First-principles data

Q: What does r2SCAN+D3(BJ)-ATM give for V3C (Cmcm)?
A: The calculated electronic band gap is 0.00 eV.

Task: estimate the optPBE-vdW result for MgCrO4 (magnesium chromate(VI)) (Cmcm, orthorhombic) (in the unit cell of MgMoO4).
Answer: calculated electronic band gap 2.14 eV

Q: What does HSE give for SrIn4 (I4/mmm)?
A: The calculated electronic band gap is 0.00 eV.

Q: What does r²SCAN give for K2PF5 (I4mm, tetragonal)?
A: The calculated electronic band gap is 5.42 eV.